Calculated properties

Crystal	Space group	System	Functional	Remark	Electron affinity [eV]
LiAuS2	C2/m	(110) surface, 12.6 Å film	LDA	-	5.01
CdCl2	R-3m, rhombohedral	two-dimensional crystal, 2 layers	LDA	-	4.63
ScSbSe3	R3m, rhombohedral	two-dimensional crystal, 1 layer	HSE06	doubtful	4.94
(11-20) SrMg2As2 surface	P-3m1, trigonal	8.8 Å film	HSE06	-	2.76
InGa3Se4	-	two-dimensional crystal	r2SCAN	doubtful	3.95
Al2PAs	I-42d	(110) surface, 7.9 Å film	HISS	-	4.11
(001) KNO2 surface	P21/c, monoclinic	13.4 Å film	PBEsol	-	2.70
TlHBr2	-	(100) film, about 7 Å thick (on the ordered crystal's own axes)	LDA	-	3.68
Al2S3	-	two-dimensional crystal	LDA	-	4.01
GaAl2N3	P31m	(10-10) surface, 14.1 Å film	SCAN	-	2.97
Al3BP3As	Pmm2	(100) surface, 9.2 Å film	HSE06	-	4.71
(010) Hg3Zn2Se2Te3 surface	Cm, monoclinic	6.5 Å film	r2SCAN	-	4.00